{"compound": "indium vanadium oxide (InVO2)", "space_group": "C2/m, #12", "system": "(001) face", "method": "PET-MAD, on structures that it relaxed and DFT didn't", "remark": "on (001), next to In", "energy of H2O's fragments side by side by a learned potential, which relaxed the structures [eV]": 0.55}
{"compound": "Rh5AgSn2 intermetallic", "space_group": "I4_1/amd, #141", "system": "(102) face", "method": "PET-MAD, on structures that it relaxed and DFT didn't", "remark": "on (102), O next to Rh and Sn, H to Rh", "energy of H2O's fragments side by side by a learned potential, which relaxed the structures [eV]": -0.39}